We ran rev-vdW-DF2 on the reaction Ru(PhEt)(chd)* → Ru(chd)* + PhEt* on Ru(0001) precovered with 5.0 O per nm² (1.59 nm² cell, PhEt: ethylbenzene, chd: 1,3-cyclohexadiene) (remark: this method missed its lab check on clean surfaces' barriers; any barrier to entering the layer is left out; DFT didn't follow the whole path; the saddle is mainly another motion than the bond's breaking) and found that its apparent activation barrier, referenced to the gas-phase reactant is -0.72 eV.
We ran optB88-vdW//rev-vdW-DF2 on the reaction SiH4* → SiH3* + H* on Mo(110) precovered with 8.0 O per nm² (1.12 nm² cell) (remark: the same calculation in rev-vdW-DF2 missed its lab check on clean surfaces' barriers; the layer rearranges into a higher form than its reference, and a lower one may exist; the top lies below the separated reactants or products) and found that its apparent activation barrier, referenced to the gas-phase reactant is -1.68 eV.